Calculated properties

With r²SCAN, we obtain for Li5CuAl2 (space group Pbam) a ΔH_f of -0.1 eV per atom.